First-principles data

We ran HISS on an O vacancy with added OH near the interface of nitrided SiO2 on the polar faces of 4H-SiC (0.9 Å into the amorphous SiO2 from interface 1, the Si face, (0001), of 4H-SiC against nitrided SiO2) (remark: one site in one model; one charge is only metastable; a lower structure may be missing; the same calculation in HSE06 missed its lab check) and found that its +1/0 CTL referenced to the 4H-SiC VBM is 3.72 eV.